First-principles data

Q: What does PBEsol give for neutral argon in an interstitial position in rhombohedral MgMoF₆ (R-3) (32-site supercell, all Δμ = 0 relative to the elemental phases)?
A: The formation energy is 0.77 eV.